zinc-blende GaP, Zn<sub>Ga</sub> defect, charge -1, atom: P with 3 Ga at 2.34 Å and 1 Zn at 2.35 Å, 2.3 Å from the defect
functional: DFT (r2SCAN)
net Bader charge on P in the ground state: -0.80 e
Bader charge difference Δq of P (defective minus pristine crystal): 0.00 e

cubic InP in F-43m, Se<sub>P</sub> defect, charge +1, atom: P with 4 In at 2.53 to 2.57 Å, 4.2 Å from the defect
functional: DFT (r2SCAN)
net Bader charge on P in the ground state: -0.82 e
Bader charge difference Δq of P (defective minus pristine crystal): 0.00 e